First-principles data

β-gallium(III) oxide (space group No. 12), Ga monovacancy next to a F-for-O substitution, charge +1, spin 3/2, on the Ga site with 4 O at a mean 1.84 Å and the O site with 3 Ga at a mean 1.91 Å, about Cs symmetry, nucleus: O with 3 Ga at 1.85 to 1.96 Å, 2.53 Å from the atom with the most spin, mean of 2 alike by HSE06 (remark: the ground state is unsure) => Np↑ − Np↓ in the atom's PAW sphere 0.076 electrons
β-silicon nitride (space group No. 176), P-for-Si substitution next to an O-for-N substitution, charge +1, spin 1/2, on the N site with 3 Si at a mean 1.73 Å, about Cs symmetry, nucleus: N with 1 P at 1.65 Å and 2 Si at 1.78 Å, 1.65 Å from the atom with the most spin by HSE06 (remark: this charge is never the stable one) => Np↑ − Np↓ in the atom's PAW sphere 0.092 electrons
theta-aluminum oxide, Al monovacancy, charge -2, spin 1/2, on the Al site with 4 O at a mean 1.77 Å, about Cs symmetry, nucleus: O with 4 Al at 1.80 to 2.07 Å, 2.62 Å from the atom with the most spin, mean of 2 alike by HSE06 => Np↑ − Np↓ in the atom's PAW sphere 0.027 electrons
rutile (titania), titanium–oxygen divacancy, charge -1, spin 1/2, about C1 symmetry, nucleus: O with 3 Ti at 1.93 to 2.00 Å, 2.65 Å from the atom with the most spin by HSE06 (remark: this charge is never the stable one) => Np↑ − Np↓ in the atom's PAW sphere 0.017 electrons
monoclinic HfO2 (space group P21/c), Y on Hf's site next to a vacancy of O, charge 0, spin 1/2, on the O site with 3 Hf at a mean 2.08 Å, about C1 symmetry, nucleus: O with 3 Hf at 2.04 to 2.18 Å, 3.73 Å from the atom with the most spin by HSE06 => Np↑ − Np↓ in the atom's PAW sphere 0.006 electrons
zircon-type hafnium orthosilicate, Si monovacancy, charge +1, spin 3/2, about Cs symmetry, nucleus: O with 1 Si at 1.78 Å and 2 Hf at 2.20 to 2.29 Å, 4.59 Å from the atom with the most spin, mean of 2 alike by HSE06 (remark: this charge is never the stable one; a lower, rearranged state exists; the state is in doubt; the ground state is unsure) => Np↑ − Np↓ in the atom's PAW sphere 0.400 electrons
α-quartz silicon dioxide, As-for-Si substitution next to an As-for-Si substitution, charge +1, spin 1/2, about C1 symmetry, nucleus: O with 1 Si at 1.64 Å and 1 As at 1.72 Å, 1.72 Å from the atom with the most spin by HSE06 (remark: this charge is never the stable one) => Np↑ − Np↓ in the atom's PAW sphere 0.035 electrons
gallium(III) nitride, Li-for-Ga substitution, charge -1, spin 1/2, about C3v symmetry, nucleus: N with 4 Ga at 1.95 to 1.96 Å, 2.98 Å from the atom with the most spin, mean of 3 alike by HSE06 => Np↑ − Np↓ in the atom's PAW sphere 0.032 electrons
sinoite (disilicon dinitride oxide), Fe-for-Si substitution, charge +1, spin 3/2, about C1 symmetry, nucleus: N with 2 Si at 1.76 to 1.77 Å and 1 Fe at 1.79 Å, 1.79 Å from the atom with the most spin by HSE06 (remark: the ground state is unsure) => Np↑ − Np↓ in the atom's PAW sphere -0.149 electrons
wurtzite ZnO (space group P63mc), N on O's site next to a vacancy of O, charge 0, spin 1/2, about Cs symmetry, nucleus: O with 4 Zn at 1.95 to 1.99 Å, 1.95 Å from the atom with the most spin, mean of 2 alike by HSE06 (remark: this charge is never the stable one) => Np↑ − Np↓ in the atom's PAW sphere 0.021 electrons
monoclinic zirconium dioxide, Fe-for-Zr substitution, charge -1, spin 5/2, about C1 symmetry, nucleus: O with 1 Fe at 1.96 Å and 2 Zr at 2.03 to 2.14 Å, 1.96 Å from the atom with the most spin by HSE06 => Np↑ − Np↓ in the atom's PAW sphere 0.112 electrons
HZO (space group No. 7), Sb-for-Hf substitution, polar orthorhombic phase, Hf and Zr in alternate (001) planes, charge -2, spin 1/2, about C1 symmetry, nucleus: O with 2 Zr at 2.11 to 2.16 Å, 1 Hf at 2.19 Å and 1 Sb at 2.36 Å, 5.43 Å from the atom with the most spin by HSE06 (remark: this charge is never the stable one; a lower, rearranged state exists) => Np↑ − Np↓ in the atom's PAW sphere 0.003 electrons
antiferrodistortive STO, Ti monovacancy, charge -3, spin 1/2, about C1 symmetry, nucleus: Ti with 6 O at 1.86 to 2.06 Å, 1.94 Å from the atom with the most spin by HSE06 (remark: this charge is never the stable one; some of the distortion may be the host's own) => Np↑ − Np↓ in the atom's PAW sphere -0.002 electrons, integrated d spin density inside the atomic PAW sphere -0.037 electrons
IGZO (space group No. 10), Zn monovacancy next to a Mg-for-Zn substitution, Ga and Zn ordered in rows, charge -1, spin 1/2, about C1 symmetry, nucleus: O with 3 In at 2.09 to 2.10 Å, 3.08 Å from the atom with the most spin by HSE06 (remark: this charge is never the stable one) => Np↑ − Np↓ in the atom's PAW sphere 0.029 electrons